| compound | space group | system | method | electronic DOS in a window of about ±0.2 eV centered on the Fermi energy [states/eV per atom] |
|---|---|---|---|---|
| Sn₆InNi₄(100) surface | I4̄2m | 10.1 Å film | r2SCAN | 0.564 |